DFT results

HSE06 on r2SCAN geometries run on amorphous InGaZnO₄ with a low mass density of 5.24 g cm⁻³, O atom (bonded to 1 In, 1 Ga and 1 Zn; 3.66 Å from the defect) at interstitial H (charge -1; as a hydroxyl; nearest metals Ga at 2.6 Å, In at 2.7 Å, In at 2.7 Å, In at 2.9 Å and Zn at 3.0 Å) (remark: such values missed their lab check; a learned potential made the glass; metals trap two of the electrons, and in HSE06 such forms are almost never as stable as charge +1; includes a lasting rearrangement of the glass) finished: NQCC C_Q for ¹⁷O = -5.68 MHz